DFT results

At the GGA-PBEsol level, Cl substituting for Te (site 1 of 2) in Y8PtP3Te4 (R-3m) (6.25% Cl) shows a density of electronic states g(E) within roughly 0.4 eV on either side of the Fermi level of 0.507 states/eV per atom.
According to GGA-PBEsol, Mg2Pt5AsP (P4mm) has a density of electronic states g(E) within roughly 0.4 eV on either side of the Fermi level of 0.300 states/eV per atom and a highest Γ-point phonon frequency of the simulation cell of 428.9 cm-1.
According to GGA-PBEsol, CoAu5Sn2 (Pm) has a density of electronic states g(E) within roughly 0.4 eV on either side of the Fermi level of 0.602 states/eV per atom, a spin polarisation of the electronic states near the Fermi level of -23.69 % and a maximum spin magnetic moment on a single atom of 0.718 μB.
According to GGA-PBEsol, a lead-on-aluminum substitution (PbAl) (site 2 of 4) in TiWPt2Al4 (Pmm2) (1 in 16) has a density of electronic states g(E) within roughly 0.4 eV on either side of the Fermi level of 0.568 states/eV per atom.
According to HSE06+D3(BJ), an antimony-on-tellurium substitution (SbTe) (site 1 of 4) in ZrSeTe (Cm) (1 in 12) has a density of electronic states g(E) within roughly 0.4 eV on either side of the Fermi level of 0.162 states/eV per atom.
According to GGA-PBEsol, In4Al2P3Sb3 (R3) has a density of electronic states g(E) within roughly 0.4 eV on either side of the Fermi level of 0.119 states/eV per atom.
At the r²SCAN level, a lutetium-on-cadmium substitution (LuCd) in rock-salt CdO (25% Lu) shows a density of electronic states g(E) within roughly 0.4 eV on either side of the Fermi level of 0.100 states/eV per atom.
According to GGA-PBEsol, a neutral S interstitial in Ba3Nb2S7 (I4/mmm) (24-atom cell) has a density of electronic states g(E) within roughly 0.4 eV on either side of the Fermi level of 0.266 states/eV per atom.
At the r²SCAN+D3(BJ) level, hcp Ru (P63/mmc) shows a density of electronic states g(E) within roughly 0.4 eV on either side of the Fermi level of 0.764 states/eV per atom.
According to rMS-RPBEl, a neutral bismuth-on-magnesium antisite (BiMg) (10-fold site) in Mg6AuBi2 (P-62m) (27-atom cell) has a density of electronic states g(E) within roughly 0.4 eV on either side of the Fermi level of 0.293 states/eV per atom.
At the SOGGA11 level, IrPdZnSn (I-4m2) shows a density of electronic states g(E) within roughly 0.4 eV on either side of the Fermi level of 0.363 states/eV per atom.
At the AM05 level, Mn2Co3PtNi2 (Cmmm) shows a density of electronic states g(E) within roughly 0.4 eV on either side of the Fermi level of 1.525 states/eV per atom, a spin polarisation of the electronic states near the Fermi level of -12.03 % and a maximum spin magnetic moment on a single atom of 3.050 μB.
At the r²SCAN level, a niobium-on-titanium substitution (NbTi) in B19 TiPd (1 in 16) shows a density of electronic states g(E) within roughly 0.4 eV on either side of the Fermi level of 1.050 states/eV per atom.
According to r²SCAN, Ta substituting for Mo in FeMoO4 (F-43m) (1 in 4) has a density of electronic states g(E) within roughly 0.4 eV on either side of the Fermi level of 0.324 states/eV per atom, a spin polarisation of the electronic states near the Fermi level of -100 %, a total spin magnetic moment of the cell of 17 μB and a maximum spin magnetic moment on a single atom of 3.587 μB.
According to GGA-PBEsol, a silver-on-platinum substitution (AgPt) in Sr2CaPt6PdB2 (C2/m) (1 in 18) has a density of electronic states g(E) within roughly 0.4 eV on either side of the Fermi level of 0.253 states/eV per atom.
According to HSE, neutral oxygen at an interstitial site (O_i) in BaPtSnGe2 (I4mm) (25-atom cell) has a density of electronic states g(E) within roughly 0.4 eV on either side of the Fermi level of 0.301 states/eV per atom.
At the r²SCAN level, a calcium-on-tin substitution (CaSn) in Cu3Sn (P63/mmc) (1 in 6) shows a density of electronic states g(E) within roughly 0.4 eV on either side of the Fermi level of 0.280 states/eV per atom.
According to HSE, Pd2Sn3 (P63/mmc) has a density of electronic states g(E) within roughly 0.4 eV on either side of the Fermi level of 0.277 states/eV per atom.
At the GGA-PBEsol level, Pb substituting for In in Pd2InS3 (P-3m1) (1 in 6) shows a density of electronic states g(E) within roughly 0.4 eV on either side of the Fermi level of 0.441 states/eV per atom.
At the HSE level, BaRhPdBi2 (P-1) shows a density of electronic states g(E) within roughly 0.4 eV on either side of the Fermi level of 0.464 states/eV per atom.
According to HSE, a neutral Pt vacancy (site 3 of 4) in Pt9InSn2 (P4/mmm) (24-atom cell) has a density of electronic states g(E) within roughly 0.4 eV on either side of the Fermi level of 0.424 states/eV per atom.
According to r²SCAN+SOC, PdZnIn4 (P4/mmm) has a density of electronic states g(E) within roughly 0.4 eV on either side of the Fermi level of 0.315 states/eV per atom.
At the GGA-PBEsol level, a potassium-on-strontium substitution (K_Sr) in α-Sr2VO4 (I4/mmm) (1 in 10) shows a density of electronic states g(E) within roughly 0.4 eV on either side of the Fermi level of 0.336 states/eV per atom, a spin polarisation of the electronic states near the Fermi level of 47.46 %, a total spin magnetic moment of the cell of 2.402 μB and a maximum spin magnetic moment on a single atom of 0.436 μB.
According to GGA-PBEsol, CrB-type NbB (Cmcm) has a density of electronic states g(E) within roughly 0.4 eV on either side of the Fermi level of 0.241 states/eV per atom.